At the HSE06 (partly with r2SCAN force constants) + T-matrix and Boltzmann transport level, Ni on C's site in 3C-SiC (space group F-43m) (neutral) (remark: the same calculation in r2SCAN missed its lab check; may not be converged in the phonon mesh; rough, as it's largely extrapolated to long waves; from a small supercell, whose images affect the defect strongly) shows a phonon thermal conductivity at 300 K and a defect density of 1 × 10²¹ cm⁻³ of 41.5 W/m·K. According to HSE06 (partly with r2SCAN force constants) + T-matrix and Boltzmann transport, substitutional Zn on the Al site in aluminum antimonide (AlSb) (q = -1, n$_{def}$ = 1 × 10²⁰ cm⁻³, no scattering by free carriers) (remark: the same calculation in r2SCAN missed its lab check on dopants that give free carriers; the defect's scattering is probably a little low) has a κ$_{lat}$ at 300 K with boundary scattering (L = 20 nm) of 5.35 W/m·K, a κ$_{lat}$ at 300 K with boundary scattering (L = 100 nm) of 12.8 W/m·K and a κ$_{lat}$ at 300 K with boundary scattering (L = 1000 nm) of 27.0 W/m·K. According to PBEsol (partly with r2SCAN force constants) + T-matrix and Boltzmann transport, substitutional F on the N site in gallium nitride (GaN) (charge state +2, free-carrier scattering neglected, defect concentration 1 × 10²⁰ cm⁻³, directionally averaged) (remark: the same calculation in r2SCAN missed its lab check on dopants that give free carriers; the defect's scattering is probably a little low) has a phonon thermal conductivity at 300 K with defect-induced force-constant changes but no mass difference of 115 W/m·K. According to HSE06 (partly with r2SCAN force constants) + Boltzmann transport (3- and 4-phonon and isotope scattering), indium arsenide (InAs) (remark: only informally compared with measurements) has a κ$_{lat}$ at 300 K with boundary scattering (L = 20 nm) of 3.49 W/m·K, a κ$_{lat}$ at 300 K with boundary scattering (L = 100 nm) of 8.19 W/m·K and a κ$_{lat}$ at 300 K with boundary scattering (L = 1000 nm) of 18.0 W/m·K. At the HSE06 (partly with r2SCAN force constants) + T-matrix and Boltzmann transport level, substitutional F on the O site in m-hafnium oxide (O_3c site, defect charge +1, N$_{def}$ = 1×10²⁰ cm⁻³, scattering by carriers omitted, directional average) (remark: the same calculation in r2SCAN missed its lab check on dopants that give free carriers; the defect's scattering is probably a little low; the host's anharmonic force constants fit less well than usual) shows a phonon thermal conductivity at 300 K with defect-induced force-constant changes but no mass difference of 12.6 W/m·K. At the r2SCAN + T-matrix and Boltzmann transport level, Mn on Al's site in wurtzite AlN (space group P63mc) (charge +2, 2 unpaired electrons, no free-carrier scattering, 1e20 defects/cm³, averaged over directions) (remark: this method missed its lab check on dopants that give free carriers; the defect's scattering is probably a little low; leaves out scattering by the defect's spin or reorientation) shows a κ$_{lat}$ at 300 K with boundary scattering (L = 20 nm) of 28.4 W/m·K, a κ$_{lat}$ at 300 K with boundary scattering (L = 100 nm) of 60.7 W/m·K and a κ$_{lat}$ at 300 K with boundary scattering (L = 1000 nm) of 114 W/m·K. At the r2SCAN + T-matrix and Boltzmann transport level, substitutional O on the P site in gallium phosphide (GaP) (q = -1, n$_{def}$ = 1 × 10²⁰ cm⁻³, no scattering by free carriers) (remark: this method missed its lab check on dopants that give free carriers; the defect's scattering is probably a little low) shows a phonon thermal conductivity at 300 K with defect-induced force-constant changes but no mass difference of 35.6 W/m·K. At the PBEsol (partly with r2SCAN force constants) + T-matrix and Boltzmann transport level, an interstitial Ar atom in silicon (Si) (uncharged) (remark: the same calculation in r2SCAN missed its lab check) shows a k$_{L}$ (300 K, defect conc. 1e17 cm⁻³) of 131 W/m·K, a lattice thermal conductivity (LTC) with 1 × 10^18 defects/cm^3 at T = 300 K of 129 W/m·K, a 300 K lattice thermal conductivity at a defect density of 1E19 cm-3 of 117 W/m·K, a lattice thermal conductivity at 300 K for a defect concentration of 1 × 10²⁰ cm⁻³ of 74.4 W/m·K and a phonon thermal conductivity at 300 K and a defect density of 1 × 10²¹ cm⁻³ of 31.9 W/m·K. According to HSE06 (partly with r2SCAN force constants) + T-matrix and Boltzmann transport, substitutional Fe on the B site in zinc-blende boron arsenide (zero net charge, N↑ − N↓ = 1) (remark: the same calculation in r2SCAN missed its lab check; leaves out scattering by the defect's spin or reorientation; rough, as it's largely extrapolated to long waves; rough, as its spin state depends on the k-points) has a phonon thermal conductivity at 300 K and a defect density of 1 × 10²¹ cm⁻³ of 11.9 W/m·K. According to HSE06 (partly with r2SCAN force constants) + T-matrix and Boltzmann transport, Mg on Al's site in zinc-blende AlAs (space group F-43m) (charge -1, no free-carrier scattering, 1e20 defects/cm³) (remark: the same calculation in r2SCAN missed its lab check on dopants that give free carriers; the defect's scattering is probably a little low) has a phonon thermal conductivity at 300 K with defect-induced force-constant changes but no mass difference of 53.9 W/m·K. According to r2SCAN + T-matrix and Boltzmann transport, substitutional Si on the Zn site in rhombohedral indium gallium zinc oxide (ZnInGaO$_{4}$) (space group R3m, #160) (ordered structure, +2 charge state, defect concentration 1×10²⁰ cm⁻³, electron-phonon scattering neglected) (remark: this method missed its lab check on dopants that give free carriers; the defect's scattering is probably a little low; the real, disordered material conducts heat much less well) has a lattice thermal conductivity perpendicular to the c axis at 300 K of 19.7 W/m·K and a phonon thermal conductivity parallel to the c-axis at T = 300 K of 14.3 W/m·K. According to HSE06 (partly with r2SCAN force constants) + T-matrix and Boltzmann transport, substitutional C on the Zn site in zinc oxide (ZnO) (defect charge +2, C in a relaxed off-site position, scattering by free carriers excluded, 1e20 defects per cm³, mean over crystal directions) (remark: the same calculation in r2SCAN missed its lab check on dopants that give free carriers; the defect's scattering is probably a little low; rough, as an atom is too loosely held to be harmonic) has a κ$_{lat}$ at 300 K with boundary scattering (L = 20 nm) of 7.04 W/m·K, a κ$_{lat}$ at 300 K with boundary scattering (L = 100 nm) of 9.97 W/m·K and a κ$_{lat}$ at 300 K with boundary scattering (L = 1000 nm) of 12.5 W/m·K. According to PBEsol (partly with r2SCAN force constants) + T-matrix and Boltzmann transport, substitutional Ga on the Al site in α-alumina (space group R$\bar{3}$c, #167) (isotropic average, with 1e20 neutral defects per cm³) (remark: the same calculation in r2SCAN missed its lab check) has a lattice thermal conductivity at 300 K with defect scattering from the mass difference only of 31.9 W/m·K and a phonon thermal conductivity at 300 K with defect-induced force-constant changes but no mass difference of 36.0 W/m·K. According to r2SCAN + T-matrix and Boltzmann transport, substitutional Te on the As site in gallium arsenide (GaAs) (q = +1, n$_{def}$ = 1 × 10²⁰ cm⁻³, no scattering by free carriers) (remark: this method missed its lab check on dopants that give free carriers; the defect's scattering is probably a little low) has a phonon thermal conductivity at 300 K with defect-induced force-constant changes but no mass difference of 37.4 W/m·K. According to r2SCAN + T-matrix and Boltzmann transport, an interstitial H atom in germanium (Ge) (q = -1, n$_{def}$ = 1 × 10²⁰ cm⁻³, no scattering by free carriers) (remark: this method missed its lab check on dopants that give free carriers) has a κ$_{lat}$ at 300 K with boundary scattering (L = 20 nm) of 7.35 W/m·K, a κ$_{lat}$ at 300 K with boundary scattering (L = 100 nm) of 14.7 W/m·K and a κ$_{lat}$ at 300 K with boundary scattering (L = 1000 nm) of 25.4 W/m·K. At the r2SCAN + T-matrix and Boltzmann transport level, an interstitial F atom in indium phosphide (InP) (defects of charge -1, ignoring scattering from mobile carriers) (remark: this method missed its lab check on dopants that give free carriers; the defect's scattering is probably a little low) shows a k$_{L}$ (300 K, defect conc. 1e17 cm⁻³) of 64.1 W/m·K, a lattice thermal conductivity (LTC) with 1 × 10^18 defects/cm^3 at T = 300 K of 63.4 W/m·K, a 300 K lattice thermal conductivity at a defect density of 1E19 cm-3 of 57.3 W/m·K, a lattice thermal conductivity at 300 K for a defect concentration of 1 × 10²⁰ cm⁻³ of 35.1 W/m·K and a phonon thermal conductivity at 300 K and a defect density of 1 × 10²¹ cm⁻³ of 15.0 W/m·K. According to r2SCAN + Boltzmann transport (3- and 4-phonon scattering), gallium antimonide (GaSb) (remark: only informally compared with measurements) has a κ$_{L}$ (300 K, isotopically pure) of 37.2 W/m·K. At the r2SCAN + T-matrix and Boltzmann transport level, substitutional Mg on the Zn site in zinc selenide (ZnSe) (neutral defects at 1e20 cm⁻³) (remark: this method missed its lab check) shows a κ$_{lat}$ at 300 K with boundary scattering (L = 20 nm) of 4.02 W/m·K, a κ$_{lat}$ at 300 K with boundary scattering (L = 100 nm) of 7.89 W/m·K and a κ$_{lat}$ at 300 K with boundary scattering (L = 1000 nm) of 13.0 W/m·K. According to r2SCAN + T-matrix and Boltzmann transport, P on O's site in β-Ga2O3 (space group C2/m) (threefold (two tetrahedral Ga neighbors) O site, charge +1, P relaxed off the site, no free-carrier scattering, 1e20 defects/cm³, averaged over directions) (remark: this method missed its lab check on dopants that give free carriers) has a lattice thermal conductivity at 300 K with defect scattering from the mass difference only of 18.5 W/m·K. At the HSE06 (partly with r2SCAN force constants) + T-matrix and Boltzmann transport level, substitutional Au on the Mg site in magnesium oxide (MgO) (defect charge +1, spin moment 2 μ$_{B}$, phonon-electron scattering not included) (remark: the same calculation in r2SCAN missed its lab check on dopants that give free carriers; the defect's scattering is probably a little low; leaves out scattering by the defect's spin or reorientation) shows a k$_{L}$ (300 K, defect conc. 1e17 cm⁻³) of 54.8 W/m·K, a lattice thermal conductivity (LTC) with 1 × 10^18 defects/cm^3 at T = 300 K of 54.4 W/m·K, a 300 K lattice thermal conductivity at a defect density of 1E19 cm-3 of 51.1 W/m·K, a lattice thermal conductivity at 300 K for a defect concentration of 1 × 10²⁰ cm⁻³ of 37.6 W/m·K and a phonon thermal conductivity at 300 K and a defect density of 1 × 10²¹ cm⁻³ of 14.8 W/m·K. According to PBEsol (partly with r2SCAN force constants) + T-matrix and Boltzmann transport, B on Sn's site in rutile SnO2 (space group P42/mnm) (charge -1, B relaxed off the site, like an interstitial beside a vacancy, no free-carrier scattering, 1e20 defects/cm³, averaged over directions) (remark: the same calculation in r2SCAN missed its lab check on dopants that give free carriers; the defect's scattering is probably a little low) has a phonon thermal conductivity at 300 K with defect-induced force-constant changes but no mass difference of 22.1 W/m·K. At the r2SCAN + T-matrix and Boltzmann transport level, substitutional Sb on the Si site in β-silicon nitride (1E20 defects/cm3 of charge -1, Sb shifted off its lattice site (interstitial-like, adjacent vacancy), no phonon scattering by carriers, direction-averaged) (remark: this method missed its lab check on dopants that give free carriers; the defect's scattering is probably a little low; this method makes the pure crystal's conductivity far too high) shows a phonon thermal conductivity at 300 K with defect-induced force-constant changes but no mass difference of 95.7 W/m·K. According to PBEsol (partly with r2SCAN force constants) + T-matrix and Boltzmann transport, substitutional Ti on the B site in zinc-blende boron nitride (q = +1, n$_{def}$ = 1 × 10²⁰ cm⁻³, no scattering by free carriers) (remark: the same calculation in r2SCAN missed its lab check on dopants that give free carriers; from a small supercell, whose images affect the defect strongly) has a lattice thermal conductivity at 300 K with defect scattering from the mass difference only of 412 W/m·K.